binary-encounter-Bethe (BEB) theory on G0W0 levels//ωB97X-D3(BJ) predicts that gaseous Si(NMe2)3(OiPr) (name: tris(dimethylamino)(isopropoxy)silane) (remark: not checked against measurements) has a 70 eV total electron ionisation (EI) cross-section of 39.7 Å², a 100 eV total electron ionisation (EI) cross-section of 38.7 Å², a 200 eV total electron ionisation (EI) cross-section of 30.7 Å², a 500 eV total electron ionisation (EI) cross-section of 17.9 Å² and a 1000 eV total electron ionisation (EI) cross-section of 10.9 Å².